Simulation summary

| compound | symmetry | case | functional | remark | result | experimental value |
|---|---|---|---|---|---|---|
| L21 Co2FeAl | - | vanadium atom occupying a Co lattice site, 1/16 substitution | PBEsol | doubtful | density of states within about 0.4 eV of the Fermi energy 0.474 states/eV per atom; DOS spin polarization near E_F -2.17 %; total magnetic moment per cell 35.73 μ_B; maximum spin magnetic moment on a single atom 2.744 μ_B | - |
| AuAlSe2 | C2/m | - | AFQMC | - | cohesive energy 3.755 eV per atom | - |
| BeZnS2 | Cm | (11-20) surface, 3.6 Å film | WC | - | ionization potential (IP) 6.5 eV | - |
| Mo2VS3Se3 | Cm | two-dimensional crystal, 1-layer-thick film | rev-vdW-DF2 | doubtful | vacuum work function 5.6 eV | - |
| Pd2Ni2Zn3 | R-3m | - | r2SCAN+rVV10 | - | formation energy -0.3 eV per atom | - |
| Ga3PAs2(010) | Cc | 11.8 Å thick film | PBEsol | - | ionization potential (IP) 5.0 eV | - |
| CoSBr | C2/m | two-dimensional crystal, 1-layer-thick film | HSE06 | - | calculated direct gap E_g,dir 2.456 eV | - |
| ZrTiNbSb | I4/mmm | - | PBEsol | - | volume per atom 19 Å^3/atom | - |
| ZnTe | P6_422 | Co atom occupying a Zn lattice site, 1/12 substitution | PBEsol | doubtful: the moment doesn't fit the electron count, so bands are partly filled on this k-mesh | total magnetic moment per cell 2.87 μ_B; maximum spin magnetic moment on a single atom 1.999 μ_B | - |
| HoCuAs2 | P4/nmm | - | PBEsol+U+SOC | - | density of states within about 0.2 eV of the Fermi energy 0.247 states/eV per atom; maximum spin magnetic moment on a single atom 3.835 μ_B; maximum absolute local orbital moment 3.316 μ_B | - |
| Pb3CdSSe3 | P1 | neutral Cd antisite on the Pb site (site 1 of 3), 32-atom simulation cell | HSE06 | - | calculated maximum bandgap in the neighbourhood of the Fermi energy 1.432 eV; calculated HOMO-LUMO energy gap ΔE_HL 1.432 eV | - |
| Ga3AlN2P2 | R3m | C atom occupying a N lattice site (next to 4 Ga), C doping level: 12.5% | r2SCAN | - | density of states within about 0.4 eV of the Fermi energy 0.099 states/eV per atom | - |
| HoTlSe2 | R-3m | (11-20) surface, 4.1 Å film | PBEsol | - | mean distance to the closest neighbouring atom 2.789 angstrom; separation of the film's two opposite outermost atomic planes 2.133 angstrom; shortest nearest-neighbor distance 2.698 angstrom | - |
| Ti3GaN(100) | P4/mbm | 11.3 Å thick film | PBEsol | - | vacuum work function 2.8 eV | - |
| Mg4IrNiIn2 | P-6m2 | Ag atom occupying a Mg lattice site (next to 3 In, 3 Ir, 4 Mg and 1 Ni), 1/16 substitution | HSE06 | - | density of states within about 0.4 eV of the Fermi energy 0.373 states/eV per atom | - |
| CaCu2P2 | I4/mmm | neutral Cu vacancy, 25-atom cell, from the pure elements | N12 | - | formation enthalpy 0.2 eV | - |
| SrGaN(100) | P4/nmm | 5.7 Å thick film | r2SCAN | - | conduction band minimum below the vacuum level 3.3 eV | - |
| Pb2ZnO2Cl2 | C2/m | two-dimensional crystal, N = 2 layers | TASK | - | ionization potential (IP) 5.8 eV | - |
| Ca4LaSe5 | I4/mmm | neutral Se vacancy (next to 2 Ca and 4 La), 30-atom supercell, elemental reference states | vdW-DF3-opt2 | doubtful: it includes the strain energy of another functional's geometry | formation enthalpy 4.9 eV | - |
| Pd4Au3(010) | Immm | 5.9 Å thick film | r2SCAN | - | specific surface energy 1.5 J/m² | - |
| TiSnGe2O8 | Immm | - | HSE06 | - | Ti–neighbour distance averaged over the 6 closest atoms 1.957 angstrom | - |
| RbVCl6(010) | C2/m | 6.9 Å thick film | HSE06 | - | calculated VBM–CBM gap 2.1 eV | - |
| GaAl3As3Sb | Amm2 | Be atom occupying an Al lattice site (next to 2 As and 2 Sb), 1/12 substitution | r2SCAN | - | a-axis lattice constant 4.028 angstrom; lattice parameter b 8.185 angstrom; length of lattice vector c 11.65 angstrom; avg. dopant–NN distance (4 neighbors) 2.358 angstrom; change in average atomic volume -1.869 % | - |
| LaRuIrP2 | P4/nmm | - | PBEsol | - | volume per atom 17 Å^3/atom | - |
| Ta7VC8 | P-1 | Si atom occupying a C lattice site (site 4 of 4), 1/16 substitution | r2SCAN+SOC | - | density of states within about 0.4 eV of the Fermi energy 0.323 states/eV per atom | - |
| Cu2ZnSiSe4 | Pmn2_1 | - | DSH | - | calculated maximum bandgap in the neighbourhood of the Fermi energy 2.151 eV; calculated HOMO-LUMO energy gap ΔE_HL 2.151 eV | band gap 2.15 eV (wurtz-stannite, indirect, E perpendicular to c, extrapolated to 0 K) |
| MgRuIn2 | Cmcm | - | HSE06 | - | density of states within about 0.2 eV of the Fermi energy 0.208 states/eV per atom | - |
| MgCr5Te6Se2 | R3m | - | PBEsol | doubtful: the average over energy may be far from the value at the Fermi level itself, and can even change the other way | density of states within about 0.4 eV of the Fermi energy 0.287 states/eV per atom | - |
| Sc3InAl3N7 | Cm | Zr atom occupying a Sc lattice site (site 3 of 3), 1/9 substitution | MACE-MPA-0 (machine-learned potential) | - | energy of substitution 0.5 eV | - |
| B4P2AsSb | Pmm2 | Ga atom occupying a B lattice site (next to 2 P and 2 Sb), 1/16 substitution | B3LYP+SOC | - | calculated maximum bandgap in the neighbourhood of the Fermi energy 1.596 eV; calculated HOMO-LUMO energy gap ΔE_HL 1.596 eV | - |
| NbV4Fe5(110) | P4/mmm | 7.9 Å thick film | PBEsol | - | vacuum work function 4.6 eV | - |
| RaO | - | thin (11-20)-oriented layer, t ≈ 12 Å, outermost Ra atoms replaced with Sr | PBEsol | - | mean distance to the closest neighbouring atom 2.545 angstrom; vertical height h between the lowest and highest atoms 9.682 angstrom; distance from a substituted site to the nearest host atom in the film 2.478 angstrom | - |